DFT-HSE06 gives the lithium calcium niobium silicide Li3Ca4NbSi4 [P-43m] a theoretical direct gap E_g^dir of 0.90 eV. r²SCAN, for one domain at 0 K gives the lithium hafnium tungsten nitride Li2HfWN4 [Pc] an unsigned longitudinal piezoelectric modulus d in the c direction of 22.4 pC/N.